First-principles data

| Compound | Space group | Theory | Remark | Formation energy [eV per atom] | measured |
|---|---|---|---|---|---|
| InAl3P3As | Pm | HSE06 | - | -0.60 | - |
| ScCd2 | P6/mmm | GGA-PBEsol | - | -0.28 | - |
| CuRhRuTa | No. 47 | MACE-MPA-0 (machine-learned potential) | - | -0.31 | - |
| Mg$_2$BaH$_6$ | No. 123 | PET-OMAD-S (machine-learned potential) | - | -0.35 | - |
| Mg5S4Se | R3m | PBEsol+D3 | - | -1.45 | - |
| Mo$_2$V$_2$SSe$_7$ | No. 156 | GGA-PBEsol | doubtful: it includes the strain energy of another functional's geometry | -0.73 | - |
| Al$_3$In$_2$RhY$_3$ | No. 189 | SCAN | - | -0.82 | - |
| NiV | No. 123 | GGA-PBEsol | - | -0.20 | - |
| Hg$_6$S$_3$Se$_2$Te | No. 115 | PET-OMat-S (machine-learned potential) | - | -0.14 | - |
| Sr$_2$SiO$_4$ | No. 70 | r2SCAN+D4 | - | -3.28 | Sr2SiO4 (phase not stated): formation enthalpy -2304.5 kJ/mol (298 K) |
| GaAlSb2 | Pmm2 | LDA | doubtful: it includes the strain energy of another functional's geometry | -0.12 | - |
| WHfS$_2$Te$_2$ | No. 156 | vdW-DF | - | -0.76 | - |
| In$_3$CuPd$_4$ | No. 123 | WC | doubtful: it includes the strain energy of another functional's geometry | -0.44 | - |
| AlCu$_7$ | No. 187 | HSE06 | doubtful: it includes the strain energy of another functional's geometry | -0.08 | - |
| Ga2TaNbO8 | P2 | r2SCAN+D3(BJ) | doubtful: it includes the strain energy of another functional's geometry | -2.66 | - |
| Hf2Zr3Zn | P4/mmm | r²SCAN | - | -0.07 | - |